DFT results

| compound | space group | system | method | remark | result |
|---|---|---|---|---|---|
| Co3Cu2 | R-3m | (10-11) surface, 6.4 Å film | r2SCAN+rVV10 | doubtful: it includes the strain energy of another functional's geometry | γ_surf 2.59 J/m2 |
| lithium hafnium chloride Li2HfCl6 | R-3, rhombohedral | 2D form, 2 ML | r2SCAN+D3(BJ) | - | ionisation energy 8.51 eV |